Calculations on high-temperature monoclinic bismuth phosphate with r2SCAN yield an electrons per atom (filled shells, O 2p) of 5.0 and a band centre from the valence band top (filled shells, O 2p) of -2.86 eV.